{"compound": "O-site N dopant in amorphous InGaZnO (In/Ga/Zn = 3/2/1)", "system": "original O-site coordination: 1 Ga + 2 In at 1.84, 2.08 and 2.11 Å, respectively", "method": "HSE06 (relaxed in HSE06)", "remark": "a learned potential made the glass; not checked against measurements, and a related check on crystals missed; one site in one model", "energy of reaction of ½N₂ with the oxygen vacancy of charge 0 to give a filled site of charge -1 (Fermi level at the bottom of the conduction band, negative if energetically favourable) [eV]": 0.93, "energy of reaction of ½N₂ with the oxygen vacancy of charge +2 to give a filled site of charge -1 (Fermi level at the bottom of the conduction band, negative if energetically favourable) [eV]": 1.53}
{"compound": "layered hexagonal phase of GaN with a scandium cation fraction of 33.3%, constrained to stay flat", "system": "fully relaxed, single Ga₃₂Sc₁₆N₄₈ SQS", "method": "r²SCAN+rVV10", "lattice parameter a [Å]": 3.451, "lattice constant c [Å]": 4.541}
{"compound": "gaseous Si2H5(NiPr2)", "system": "name: (diisopropylamino)disilane", "method": "ωB97X-D3(BJ)", "zero-point energy correction [eV]": 6.513}
{"compound": "porous OSG low-k dielectric (SiCOH) with Si:CH3 = 3:2 (represented by Si₂₇C₁₈O₄₅H₅₄)", "system": "reaction Si-O + H2O → Si-OH + H-O of one molecule with one Si-O bond, single reaction site picked for a low TS: breaking bond 1.61 Å, first shell of attacked Si 4 O, first shell of leaving O 2 Si, angle at leaving atom 148°", "method": "r²SCAN+rVV10", "remark": "not checked against measurements; the glass is a bond-switching model", "relative energy ΔE of the reactant complex (free gas + empty glass = 0) [eV]": -0.39}
{"compound": "(0001)-oriented Ru surface carrying 25% of a monolayer of O in hcp hollows with 2×2 ordering", "system": "reaction Ru(dmbd)(CO)3 → C9H9O3Ru* + H* (dissociative adsorption; dmbd = 2,3-dimethylbutadiene), surface supercell of 1.01 nm²", "method": "r²SCAN+rVV10", "remark": "not checked against measurements", "E_ads before reaction (negative = bound) [eV]": -3.73, "E(product) − E(separated reactants) [eV]": -2.13}
{"compound": "MoOF₄ on Mo(110) with 23.2 preadsorbed B atoms per nm²", "system": "A = 1.12 nm²", "method": "optB88-vdW//rev-vdW-DF2", "remark": "the same calculation in rev-vdW-DF2 missed its lab check on clean surfaces; it may split as it lands; it binds differently on the clean surface", "adsorption energy penalty vs. the clean surface (positive = weaker binding) [eV]": 3.14}
{"compound": "2H-molybdenum diselenide", "space_group": "P6₃/mmc", "system": "C on the Mo site, using elemental reference phases for the atomic chemical potentials", "method": "rev-vdW-DF2 with HSE06 band edges", "remark": "not checked against measurements", "defect formation enthalpy with the Fermi energy at midgap [eV]": 6.93, "stable charge state q at midgap EF [e]": -1}
{"compound": "neutral Mn atom interacting with a neutral Kr atom in vacuum", "system": "lowest electronic state found, unrestricted calculation", "method": "scalar-relativistic r²SCAN", "⟨S**2⟩ at r = 0.25 Å": 0.75, "⟨S**2⟩ at r = 0.3 Å": 0.75, "⟨S**2⟩ at r = 0.35 Å": 3.75, "⟨S**2⟩ at r = 0.4 Å": 3.75, "⟨S**2⟩ at r = 0.45 Å": 3.76, "⟨S**2⟩ at r = 0.5 Å": 3.76}